Computed values

| crystal | system | theory | remark | binding energy of the Ru 3d5/2 photoemission line (zero at the Fermi level, calibrated using one measured line) [eV] | Ru 3d5/2 binding energy shift relative to the substrate peak [eV] |
|---|---|---|---|---|---|
| Ru(0001) slab with an ordered (2×2) overlayer of O adatoms in threefold hcp positions (¼ monolayer) | surface Ru atom (bonded to O and 9 Ru, and to Hf of the adsorbate; 1.3 Å below the adsorbate-free surface's top heavy atom) beside intact adsorbed Hf(OMe)4, coverage = 0.99/nm2 | RPBE ΔSCF on r2SCAN+rVV10 geometries | its lab check passed, but had no case like this | 279.81 | -0.19 |